According to DD-PBE0, triclinic Cu4 Ge1 S6 Si1 in P1 has a theoretical E$_g$ of 1.12 eV.
At the HLE16 level, orthorhombic Ba2 Hf1 S1 Se1 Te2 in Immm ((010) in-plane biaxial strain of +1.6%) shows a theoretical E$_g$ of 0.59 eV.
At the rev-vdW-DF2 level, monoclinic Pt1 S8 Sn2 V1 in P2/m (ε = -3.6% along [100], all other strain components zero) shows a theoretical E$_g$ of 0.00 eV.
At the HSE06 level, trigonal Hg3 S1 Se5 Zn3 in P3m1 shows a theoretical E$_g$ of 0.53 eV.
According to PBEsol+DMFT, tetragonal Ca2 Nb1 O4 in I4/mmm (at the lattice parameters of Sr$_2$NbO$_4$) has a theoretical E$_g$ of 0.00 eV.
At the HISS level, orthorhombic Ge1 Mo1 Si2 Ti4 in Cmcm shows a theoretical E$_g$ of 0.00 eV.
According to r2SCAN, trigonal Al1 As3 In3 N1 in P3m1 has a theoretical E$_g$ of 0.00 eV.
According to r2SCAN, Ti2NbVSi4 in Pmmm (-3% biaxial strain in the (010) plane) has a theoretical E$_g$ of 0.00 eV.
At the v2-sregTM level, tetragonal Mo1 Nb4 W5 in P4/mmm shows a theoretical E$_g$ of 0.00 eV.
At the PBEsol level, monoclinic Cd3 S1 Se3 Sn2 Te1 in Cm shows a theoretical E$_g$ of 0.84 eV.
According to HSE06+D3, C4H6N6Se3 in C2/c has a theoretical E$_g$ of 2.17 eV.
According to HSE06, orthorhombic Ni1 O3 Se1 in Pnma ((001) in-plane biaxial strain of -3%) (remark: not the ground state) has a theoretical E$_g$ of 4.13 eV.
According to HSE06, monoclinic Cd1 Mg3 Pb1 Se1 Te4 in Cm has a theoretical E$_g$ of 2.26 eV.
At the PBEsol level, hexagonal Ba1 Cu1 Sb1 in P6$_3$/mmc ((10-10) in-plane biaxial strain of +0.5%) shows a theoretical E$_g$ of 0.00 eV.
As measured, unstrained Co2 Nb1 (MgCu2 type, Fd-3m) has a band gap of 0 eV (a metal, no gap). At the MS0 level, hexagonal Co2 Nb1 in P6$_3$/mmc (under uniaxial strain of -1.5% in the [0001] direction) shows a theoretical E$_g$ of 0.00 eV.
According to M05-2X, monoclinic Br4 Pb1 Rb2 in C2/m has a theoretical E$_g$ of 6.22 eV.
According to r2SCAN, MgAl$_2$O$_4$ spinel in Fd-3m (under uniaxial strain of +1.5% in the [111] direction) has a theoretical E$_g$ of 6.08 eV.
When unstrained SiSe2 (phase not stated) is measured, the band gap is 2.4 eV. At the HSE06@PBE level, orthorhombic SiSe2 in Ibam (-1.5% biaxial strain in the (001) plane) shows a theoretical E$_g$ of 2.49 eV.
According to B3PW91, monoclinic Al4 Ga1 In1 P2 Sb4 in Cm has a theoretical E$_g$ of 1.18 eV.
At the HLE17 level, YAP (YAlO$_3$) ((001) in-plane biaxial strain of +1%) shows a theoretical E$_g$ of 6.35 eV.
At the LAK level, triclinic Bi1 Br2 Pb4 Sb1 in P-1 shows a theoretical E$_g$ of 0.00 eV.
According to HSE06, monoclinic Au1 Sb3 Sn2 in Cm has a theoretical E$_g$ of 0.00 eV.
At the LDA level, SnGePb4 in Cm (at 4 GPa) shows a theoretical E$_g$ of 0.00 eV.
At the SOGGA11 level, orthorhombic Cd3 Mg1 S2 Se2 in Cmmm (under uniaxial strain of +1% in the [010] direction) shows a theoretical E$_g$ of 0.25 eV.